Simulation summary

PtMg (P4/mmm) / DFT-PBEsol / smallest principal value of the phonon-limited resistivity tensor at 300 K with spin-orbit coupling (SOC) 2.56 μΩ cm / anisotropy of the resistivity tensor (largest/smallest eigenvalue) with spin-orbit effects 1.31 / phonon-limited resistivity at 77 K from the Ziman formula, including spin-orbit coupling 0.58 μΩ cm / phonon-limited TCR at 300 K with SOC 0.356 % per K / Drude scattering time τ at 300 K (with SOC) 35.1 fs / plasma frequency (PBEsol+SOC) 6.77 eV
WFeSi (F-43m), temperature: 300 / Boltzmann equation in PET-MAD, on a structure that the potential relaxed and DFT didn't / direction-averaged lattice thermal conductivity at 300 K from the phonon BTE with a machine-learning interatomic potential 30.30 W/m·K / lattice contribution to the thermal conductivity at 300 K, maximum over all directions (Boltzmann transport, machine-learnt potential) 30.30 W/m·K / lattice thermal conductivity along the least conductive direction at 300 K (BTE, machine-learned potential) 30.3 W/m·K / ratio of largest to smallest principal lattice thermal conductivity at 300 K from the phonon Boltzmann equation with a machine-learnt potential 1.00 / average isotopically pure lattice thermal conductivity at 300 K (BTE, machine-learning potential) 30.98 W/m·K / mean relative phonon linewidth at 300 K (BTE, machine-learning potential) 0.7 %
Al2AsHTe (P3m1) / at 0 K, PBEsol / largest linear electro-optic coefficient at constant strain 2.44 pm/V / max. n³r^S 45.9 pm/V / maximum ratio of clamped n³r to the dielectric constant in the field direction 5.22 pm/V
Ba2AgPF2 (P63/mmc) / BEEF-vdW / heat of formation -2.3 eV atom⁻¹